Calculated properties

With PET-MAD-S 1.6 (machine-learned potential), we obtain for Al4NP2Sb (P-4m2) a softest optical mode frequency at q = 0 (negative if unstable) of 70.63 cm-1. Calculations on Rh2MgB2 (I4/mmm) with PBEsol+DMFT yield a computed band gap of 0.0 eV.